the reaction cyclo[CH(O)CH2CH2CHCHCH]* → cyclo[CCHCH(O)CH2CH2CH]* + H* on Ru(0001) / RPBE//rev-vdW-DF2 (remark: not checked against measurements) / reaction energy relative to isolated adsorbed species, without coadsorbate interactions: 0.07 eV